Computed values

Formula, Symmetry, System, Method, Result
Cs11LiPd6I12Cl24, P1, -, HSEsol, calculated band gap 1.8 eV
BePdSe2, P42/mmc, "neutral Se vacancy, Se-rich", r²SCAN, formation energy 3.1 eV
CsLiY2Ge2S6, R-3, -, r2SCAN+rVV10, net magnetic moment 0.0 μB per atom
ZnGa2GeP4, I-42m, -, r²SCAN, shear modulus 57 GPa; Young's modulus 139 GPa
Ba3HfO5, P4/nmm, -, r²SCAN, volume 19 Å³ per atom
SrPdO3, Pnma, -, r²SCAN, net magnetic moment 0.0 μB per atom
Rh2AgSn, Fm-3m, -, r²SCAN, net magnetic moment 0.0 μB per atom
Ni3GaGeSi4, P3m1, -, revTPSS, formation energy -0.4 eV per atom